{"compound": "CuAu3Sn4Sb4", "space_group": "P-43m, No. 215", "method": "HSE06", "theoretical band gap [eV]": 0.00}
{"compound": "LaCuP", "space_group": "I41md", "method": "PET-MAD-S 1.6 (machine-learned potential)", "wavenumber of the lowest-lying optical phonon at the Brillouin zone centre (negative if imaginary) [cm⁻¹]": 89.98}
{"compound": "MoAl4", "space_group": "I4/m, No. 87", "method": "LDA", "electronic density of states near the Fermi level (within about 0.2 eV) [states/eV per atom]": 0.509}
{"compound": "2H-SiC", "space_group": "P63mc", "system": "+2.4% uniaxial strain along [1-100]", "method": "r2SCAN", "mean ε_trans [%]": -0.287}
{"compound": "Fe2Co3Ge", "space_group": "P-3m1, No. 164", "system": "[0001] axis strained by -3%, remaining dimensions unchanged", "method": "PBEsol+SOC", "electronic density of states near the Fermi level (within about 0.2 eV) [states/eV per atom]": 0.888, "maximum spin magnetic moment on a single atom [μ_B]": 2.753, "largest magnitude of the atomic orbital moment μL [μ_B]": 0.061}
{"compound": "chalcopyrite CuBSe2", "system": "under biaxial strain of +1% in the (001) plane", "method": "r²SCAN+D3(BJ)", "remark": "without LO-TO splitting", "highest Γ-point phonon frequency [cm⁻¹]": 584}
{"compound": "NbBSe", "space_group": "R-3m", "method": "optB86b-vdW", "volume [Å³/atom]": 15.1}
{"compound": "SrCa3Hg8", "space_group": "Cm, No. 8", "method": "PBEsol", "compression modulus [GPa]": 45}
{"compound": "MgBeGe2As4", "space_group": "I-4", "method": "PBEsol", "remark": "without LO-TO splitting", "highest Γ-point phonon frequency [cm⁻¹]": 483}
{"compound": "ZnBiBr", "space_group": "Cmcm", "method": "HSE06+D3(BJ)", "compression modulus [GPa]": 25}
{"compound": "HgPbSe2", "space_group": "P-4m2, No. 115", "system": "under biaxial strain of +2% in the (110) plane", "method": "PET-OMat-S (machine-learned potential)", "volume [Å³/atom]": 35.8}
{"compound": "NaRb2TlF6", "space_group": "R-3, No. 148", "system": "under biaxial strain of -0.75% in the (0001) plane", "method": "HSE06+BSE", "Eb^exc of the direct-exciton ground state [eV]": 2.035, "first bright exciton energy EX [eV]": 4.091, "index of refraction at 589 nm (excitons included)": 1.603}